DFT results

Formula  Symmetry  Method  Result
CaMo2O4  Fd-3m, cubic  r2SCAN+U  calculated dE_g/d ln V -2.12 eV; hydrostatic pressure coefficient of Eg 15.2 meV per GPa; calculated hydrostatic deformation potential of the lowest direct gap (dE_g^dir/dlnV) -1.74 eV; relative gain in the moments on expanding the lattice by 1% in volume 0.29 %
BeN4Si2Zn  I-4, tetragonal  r2SCAN meta-GGA  calculated dE_g/d ln V -0.48 eV; hydrostatic pressure coefficient of Eg 2.2 meV per GPa; calculated hydrostatic deformation potential of the lowest direct gap (dE_g^dir/dlnV) -0.49 eV